Simulation summary

Within DFT-PBEsol, the (100) surface of TaW2B4 (Immm) (7.7 Å film) is found to have a density of states within about 0.2 eV of the Fermi level of 0.535 states/eV per atom.
orthorhombic Pt5W(010) surface (Cmmm) (17.6 Å thick layer) was studied in optB88-vdW, where its density of states within about 0.2 eV of the Fermi level equals 1.061 states/eV per atom.
rhombohedral Mo6Nb(0001) surface (R-3m) (19.1 Å thick layer) was studied in TASK, where its density of states within about 0.2 eV of the Fermi level equals 0.599 states/eV per atom.
tetragonal Ga2ZnIr3(110) surface (P4/mmm) (6.4 Å thick layer) was studied in r2SCAN+SOC, where its density of states within about 0.2 eV of the Fermi level equals 0.622 states/eV per atom.
The (100) surface of LuPb2 (I4/mmm) (7.7 Å film) was studied in LDA (VWN), where its density of states within about 0.2 eV of the Fermi level equals 1.085 states/eV per atom.
Within DFT-HSE06, the (10-10) surface of TiRhP (P-62m) (16.2 Å film) is found to have a density of states within about 0.2 eV of the Fermi level of 0.441 states/eV per atom.
Within DFT-HSE06, a film, in (100) orientation, of NiTiBaAs2 (about 12 Å thick, with tantalum in place of the outermost titanium) is found to have a density of states within about 0.2 eV of the Fermi level of 0.186 states/eV per atom, a spin polarisation near the Fermi level of 23.66 % and a largest spin moment on one atom of 0.864 μB.
rhombohedral MoVTi2C4(11-20) surface (R3m) (4.5 Å thick layer) was studied in DFT-PBEsol, where its density of states within about 0.2 eV of the Fermi level equals 0.588 states/eV per atom.
The (10-11) face of rhombohedral discandium carbide (Sc2C) (R-3m) (14.1 Å thick layer) was studied in DFT (LDA), where its density of states within about 0.2 eV of the Fermi level equals 0.947 states/eV per atom.
tetragonal PbTe2 (I4/mcm) was studied in MS1, where its density of states within about 0.2 eV of the Fermi level equals 0.101 states/eV per atom.
The (110) surface of TaNb2Mn3 (P4/mmm) (6.4 Å film) was studied in AM05, where its density of states within about 0.2 eV of the Fermi level equals 1.004 states/eV per atom, its spin polarisation near the Fermi level equals -46.66 % and its largest spin moment on one atom equals 1.998 μB.
A film, in (101) orientation, of Ru5TaSi4 (~9 Å thick, indexed on the ordered crystal's axes, outermost Ru replaced by Mo) was studied in DFT-PBEsol, where its density of states within about 0.2 eV of the Fermi level equals 0.548 states/eV per atom.
Within DFT-PBEsol, ZrTiN (Pmn21) is found to have a density of states within about 0.2 eV of the Fermi level of 0.507 states/eV per atom, a shear modulus (Hill average) of 104.3 GPa, a Young's modulus (Hill average) of 265.9 GPa, a Poisson's ratio (Hill average) of 0.275, a longitudinal speed of sound in a polycrystal of 7.425 km/s and a transverse speed of sound in a polycrystal of 4.136 km/s.
Within DFT-PBEsol, tetragonal MoZrN(100) surface (P4/nmm) (6.4 Å thick layer) is found to have a density of states within about 0.2 eV of the Fermi level of 0.890 states/eV per atom.
Within HISS+SOC, tetragonal Mo3VTa2(101) surface (P4/mmm) (9.0 Å thick layer) is found to have a density of states within about 0.2 eV of the Fermi level of 0.543 states/eV per atom.
Within vdW-DF-cx, the (10-10) surface of Pt2Pd7 (P-62m) (19.7 Å film) is found to have a density of states within about 0.2 eV of the Fermi level of 2.084 states/eV per atom.
Within r2SCAN+SOC, AlB2-type hafnium diboride (P6/mmm) is found to have a density of states within about 0.2 eV of the Fermi level of 0.099 states/eV per atom.
Within MGGAC, tetragonal PtTi2Si2(100) surface (P4/mbm) (15.4 Å thick layer) is found to have a density of states within about 0.2 eV of the Fermi level of 0.626 states/eV per atom.
Within HISS+SOC, the (010) surface of V4NiGa (Cmmm) (12.4 Å film) is found to have a density of states within about 0.2 eV of the Fermi level of 0.563 states/eV per atom.
Within HISS, orthorhombic Ni2CoVSi5(100) surface (Imm2) (7.6 Å thick layer) is found to have a density of states within about 0.2 eV of the Fermi level of 0.292 states/eV per atom.
tetragonal WTi2(110) surface (I4/mmm) (13.5 Å thick layer) was studied in DFT (LDA), where its density of states within about 0.2 eV of the Fermi level equals 1.606 states/eV per atom.
The (100) surface of LaCu2GaSn (P4/nmm) (4.4 Å film) was studied in DFT-HSE06, where its density of states within about 0.2 eV of the Fermi level equals 0.630 states/eV per atom.
Within HSE12, the (10-10) surface of ScPtSn (P63mc) (7.8 Å film) is found to have a density of states within about 0.2 eV of the Fermi level of 0.440 states/eV per atom.
Within optB86b-vdW, a two-dimensional crystal of trigonal HfSTe (P3m1) (3 ML) is found to have a density of states within about 0.2 eV of the Fermi level of 0.212 states/eV per atom.